Simulation summary

crystal & symmetry & system & method & remark & result \\
\hline
BrIS$_2$Sc$_2$ & - & two-dimensional structure & HISS & doubtful & ionisation energy 7.26 eV \\
Cd$_4$Hg$_3$S$_8$Zn & Pm & neutral missing sulfur atom (v$_{\mathrm{S}}$) (site 7 of 8), 32-atom cell & DFT (r2SCAN) & - & mean outward relaxation of the nearest neighbours around the defect -0.284 Å; largest atomic shift in the host crystal 0.660 Å \\
CoFe$_6$(101) & I4/mmm & 8.3 Å film & PBEsol+DMFT & - & computed band-gap energy 0.00 eV \\
Ag$_5$IrSc$_6$ & C2/m & neutral iridium-on-silver antisite defect (Ir$_{\mathrm{Ag}}$) (site 2 of 3), 36-atom cell & DFT (r2SCAN) & - & near-Fermi-level density of states (DOS, window half-width ≈ 0.4 eV) 0.702 states/eV per atom \\
Ta2Co3Cu3 & Cm & (010) surface, 9.0 Å film & DFT (r2SCAN) & - & computed band-gap energy 0.00 eV \\
As$_2$InRbZn & C2/m & zinc-site gallium (Ga$_{\mathrm{Zn}}$), 1 in 6 & DFT-PBEsol & doubtful & ΔE$_{sub}$ 0.15 eV \\
Ti4C3Bi & R-3m & (11-20) surface, 4.7 Å film & DFT-PBEsol & - & near-Fermi-level density of states (DOS, window half-width ≈ 0.2 eV) 0.610 states/eV per atom \\
Sn3S4Se2 & C2/m & - & rev-vdW-DF2 & doubtful & conduction-band effective mass 0.36 m0 \\
Ag$_3$CoNi$_4$ & Cmmm & - & DFT-PBEsol & - & near-Fermi-level density of states (DOS, window half-width ≈ 0.4 eV) 1.225 states/eV per atom; spin polarisation of the electronic states near the Fermi level -65.63 %; max. atomic spin moment m$_s$ 1.866 Bohr magnetons; MCA energy (positive for easy-axis anisotropy) 0.015 meV per atom; magnetocrystalline anisotropy constant K (K > 0 for an easy axis) 0.184 MJ/m³; orbital part of the moment on the most strongly magnetic element 0.103 Bohr magnetons \\
Ge$_3$RuSr & I4mm & ruthenium-site osmium (Os$_{\mathrm{Ru}}$), 1 in 5 & SevenNet-l3i5 (machine-learned potential) & - & ΔE$_{sub}$ 0.66 eV \\
Pd$_9$VZn$_2$ & P4/mmm & neutral missing vanadium atom (Va$_{\mathrm{V}}$), 48-atom cell & DFT-PBEsol & - & near-Fermi-level density of states (DOS, window half-width ≈ 0.4 eV) 0.925 states/eV per atom \\
Ge2Si3 & Cm & neutral Ge vacancy (site 4 of 4), 30-atom cell & DFT (r2SCAN) & - & mean outward relaxation of the nearest neighbours around the defect -0.627 Å; largest atomic shift in the host crystal 2.213 Å \\
Au$_4$GeZn & Fddd & - & DFT-PBEsol & - & near-Fermi-level density of states (DOS, window half-width ≈ 0.4 eV) 0.367 states/eV per atom; modulus of rigidity (Hill average) 15.72 GPa; modulus of elasticity (Hill average) 44.64 GPa; VRH Poisson's ratio 0.420; v$_L$ (polycrystal) 2.774 km s⁻¹; transverse acoustic velocity v$_T$ in polycrystalline form 1.032 km s⁻¹ \\
C$_5$HfNb$_2$Ti$_2$ & R3m & niobium-site tantalum (Ta$_{\mathrm{Nb}}$) (site 2 of 2), 1 in 8 & HSE12 & - & near-Fermi-level density of states (DOS, window half-width ≈ 0.4 eV) 0.183 states/eV per atom \\
F$_6$MgMnRb$_2$ & P4/mmm & - & DFT (r2SCAN) & not the ground state & modulus of rigidity (Hill average) 41.46 GPa; modulus of elasticity (Hill average) 105.0 GPa; single-crystal elastic constant C11 131.6 GPa; single-crystal elastic constant C12 46.87 GPa; single-crystal elastic constant C13 46.70 GPa; single-crystal elastic constant C33 131.0 GPa \\
AlCu$_2$InS$_2$Se$_2$(100) & C2 & 5.5 Å film & DFT-PBEsol & - & ionisation energy 4.98 eV \\
Cr$_4$GeSe$_8$ & R$\bar{3}$m & - & HSE12s & - & max. atomic spin moment m$_s$ 3.249 Bohr magnetons \\
GeOSe$_2$Sr & P2$_1$2$_1$2$_1$ & - & DFT-PBEsol & - & conduction-band effective mass 0.30 m0 \\
orthorhombic nickel monogermanide & - & - & DFT (r2SCAN) & - & near-Fermi-level density of states (DOS, window half-width ≈ 0.2 eV) 0.270 states/eV per atom \\
Al$_5$W & P6$_3$22 & aluminum-site mercury (Hg$_{\mathrm{Al}}$) (site 1 of 3), 1 in 30 & vdW-DF2 & doubtful: it includes the strain energy of another functional's geometry & ΔE$_{sub}$ 1.84 eV \\
Mo2Se3Te & C2/m & sheet, 1 layer & DFT (r2SCAN) & doubtful & ionisation energy 5.60 eV \\
La$_4$S$_3$Se & Pm$\bar{3}$m & - & PET-OMat-S (machine-learned potential) & - & cell volume per atom 26.2 Å³/atom \\
Hf5In & P4/mmm & (110) surface, 8.8 Å film & DFT (r2SCAN) & - & near-Fermi-level density of states (DOS, window half-width ≈ 0.2 eV) 1.039 states/eV per atom \\
La6SiP2S3 & C2/m & neutral Si-on-P antisite, 36-atom cell, from the pure elements & hybrid DFT (HSE06) & doubtful: it includes the strain energy of another functional's geometry & energy of formation 2.19 eV \\